{"formula": "bare (0001) face of ruthenium", "case": "reaction Hf(NMe2)4 → C8H23HfN4* + H* (by C-H scission; Hf(NMe2)4 = tetrakis(dimethylamido)hafnium) at a full inhibitor layer of 2,2,6,6-tetramethyl-3,5-heptanedione (enol) (bound by Hthd → C11H19O2* + ½ H2; 1.9 per nm²), 1.57 nm² surface unit cell, gas-phase pressure of 10 Pa", "xc": "transition-state theory on rev-vdW-DF2//r²SCAN+rVV10", "remark": "not checked against measurements; a product has no bond to the surface, and might desorb; with estimated vibrations", "log10(k_−1/s⁻¹) for the reverse step at 250 °C": 9.0}
{"formula": "C", "sg": "Fd-3m", "case": "Br on C's site, charge +1, no free-carrier scattering, 1e20 defects/cm³", "xc": "r²SCAN + T-matrix and Boltzmann transport", "remark": "this method missed its lab check on dopants that give free carriers", "phonon thermal conductivity at 300 K with the defect's mass mismatch but unchanged force constants [W/mK]": 585, "κ_lat at 300 K with the defect modeled as a pure force-constant perturbation [W/mK]": 546}
{"formula": "gas-phase dissociative ionization e⁻ + Mo(MeCp)(CO)2 → Mo(CO)2 + MeCp⁺ + 2 e⁻", "xc": "r²SCAN-D4//ωB97X-D3(BJ)", "remark": "not checked against measurements; a ground state's spin is unsure", "thermochemical onset at 0 K [eV]": 12.00}
{"formula": "polar Pca2₁ phase of ZrO2 with 6.25 cat.% In and compensating vacancies on 1.56% of O sites", "case": "(111) film, -2% biaxial strain, Zr30In2O63 SQS cell, single domain, axis 1 = long axis, axis 3 ∥ P (fluorite reference)", "xc": "LDA", "remark": "not checked against measurements", "C11 [GPa]": 416, "C22 [GPa]": 395, "C33 [GPa]": 379, "C23 [GPa]": 143, "C13 [GPa]": 149, "C12 [GPa]": 187}
{"formula": "amorphous Si3N4 with 4.3×10¹⁴ cm⁻² NH2 and 4.3×10¹⁴ cm⁻² NH", "case": "reaction [C2H3O2]* + Ru(EtCp)(dmpd) → dmpd* + [C2H3O2]Ru(EtCp) (Ru(EtCp)(dmpd) = (2,4-dimethylpentadienyl)(ethylcyclopentadienyl)ruthenium) at a full inhibitor layer of acetic acid (bound by AcOH + NH2* → C2H3O2* + NH3; 4.3 per nm²), less one molecule per cell,, 1.16 nm² surface unit cell, gas-phase pressure of 10 Pa", "xc": "transition-state theory on ωB97M-V//r²SCAN+rVV10", "remark": "not checked against measurements; from a constrained structure, not a true saddle; its edge-sharing tetrahedra may be unusually reactive; one patch of a glass that a learned potential made; the slab has a lower form; with estimated vibrations", "log10 of the first-order rate constant for reaction of the adsorbed species, in s⁻¹, at 250 °C": -33.4}
{"formula": "Cu(111) (clean surface)", "case": "ordered monolayer of the sulfonic acid C6H6O3S (R-SO3H → RSO3* + ½ H2, R = phenyl), molecules packed at 3.64 per nm², 1 to a cell", "xc": "rev-vdW-DF2", "remark": "not checked against measurements", "average reaction energy per adsorbate (uncoated surface and gas as reference, negative = favourable) [eV]": -1.12, "ΔE_rxn per unit area (vs uncoated surface + gas, negative if exothermic) [eV/nm²]": -4.1, "substrate work function before coating [eV]": 5.07}
{"formula": "an adlayer of atomic N on Si-terminated hexagonal MoSi2(10-11)", "case": "1.07 nm² cell", "xc": "rev-vdW-DF2", "remark": "the surface itself rearranges; lies above a mixture of thinner and denser layers in rev-vdW-DF2", "work function at a coverage of 11.2 per nm² [eV]": 5.35, "mean net charge per adsorbate from Bader analysis, coverage 11.2 per nm² [e]": -2.15, "work function at a coverage of 13.1 per nm² [eV]": 5.30, "mean net charge per adsorbate from Bader analysis, coverage 13.1 per nm² [e]": -2.12}
{"formula": "perovskite SrTiO3", "case": "(001) film at +3% biaxial strain, space group Ima2, pseudocubic axes a ≤ b", "xc": "r²SCAN+rVV10", "remark": "not checked against measurements; the cell is polar, so this may be a frozen ferroelectric's response; omits the quantum motion that keeps real SrTiO3 non-polar", "formal-charge ionic polarization [μC/cm²]": 29.9}
{"formula": "interstitial O in amorphous InGaZnO4", "case": "charge 0, as a peroxide ion, with O bonded to In at 2.12 Å, In at 2.16 Å, and O bonded to In at 2.11 Å", "xc": "r²SCAN", "remark": "a learned potential made the glass", "O–O bond length [Å]": 1.481, "ω_max of the defect (harmonic, host fixed) [cm^-1]": 879, "average Bader effective charge of the O in question [e]": -0.70}
{"formula": "alpha-quartz silicon(IV) oxide", "case": "O_{i}–As_{Si}, lowest-energy configuration for each charge state", "xc": "DD-r²SCAN", "remark": "not checked against measurements", "lowest principal value of the force dipole tensor at defect charge q = +1, Fermi level at the top of the valence band (positive when it dilates the crystal) [eV]": -2.9, "intermediate principal double-force moment of the defect (elastic dipole, positive = expansive), charge +1, Fermi level at the top of the valence band [eV]": -0.9, "elastic dipole tensor, max. principal value (q = +1, EF at VBM, > 0 for expansion) [eV]": 11.9}
{"formula": "gaseous tetrakis(tert-butoxo)hafnium (Hf(OtBu)4)", "case": "Hf atom (bonded to 4 O), isolated molecule", "xc": "r²SCAN+rVV10", "d_Hf-O [Å]": 1.92}
{"formula": "amorphous indium gallium zinc oxide with an atomic ratio of In:Ga:Zn = 1:4:1", "case": "In atom (bonded to 5 O at 2.06 to 2.25 Å), quenched sample no. 2, free of defects", "xc": "r²SCAN", "remark": "such values missed their lab check, which had only other elements; a learned potential made the glass", "¹¹⁵In NMR quadrupolar coupling parameter C_Q [MHz]": -224, "asymmetry parameter η of the electric field gradient tensor": 0.87}
{"formula": "perovskite BaTiO3:Sn (4 Sn_Ti per 8 f.u.)", "case": "one quasi-random cell, stress-free, space group Cc, pseudocubic axes a ≤ b ≤ c, single domain at 0 K and fixed strain", "xc": "LDA", "remark": "the same calculation in r2SCAN+rVV10 missed its lab check; the cell is polar, so this may be a frozen ferroelectric's response", "lowest eigenvalue of ε(0)": 29.0, "median eigenvalue of the static permittivity tensor εs": 30.0, "ε_static (largest eigenvalue)": 33.8}
{"formula": "Sb_Pt in PtSi(011) (Si-terminated, site depth 1.0 Å)", "case": "cell edges b₀ < a₀ < c₀, Sb sits off the site in the optimized structure", "xc": "r²SCAN+rVV10 on rescaled rev-vdW-DF2 geometries", "remark": "the same calculation in rev-vdW-DF2 missed its lab check on pure metals", "ΔE_sub (Sb from SbH3(g) − 3/2 H2(g), Pt to Pt(s)) [eV]": -0.02}
{"formula": "CH3CH(CH3)C(CH3)CH3 adsorbed on Al-terminated RuAl(100)", "xc": "rev-vdW-DF2", "net adsorbate charge (Bader partitioning of the electron density) [e]": -0.89, "adsorption-induced work function shift Δφ for a surface area of 1.07 nm² per adsorbate [eV]": 0.08, "largest harmonic frequency of the adsorbed species [cm^-1]": 3016}
{"formula": "SrTiO3 (perovskite, 8 f.u.) with 1 In-for-Ti and 1 Ta-for-Ti substitutions", "case": "lowest-energy configuration found, zero stress, space group P1, pseudocubic axes a ≤ b ≤ c, single-domain response at 0 K and constant strain", "xc": "r²SCAN+rVV10 with PBEsol's Born charges and ε∞", "remark": "this method missed its lab check; a very soft mode makes the permittivity uncertain along one axis; functionals give different space groups; the cell is polar, so this may be a frozen ferroelectric's response; omits the quantum motion that keeps real SrTiO3 non-polar", "directionally averaged static relative permittivity εr": 173, "total (electronic + ionic) dielectric constant along a": 253, "static dielectric tensor component εbb": 207, "static relative permittivity along the c axis": 60.2}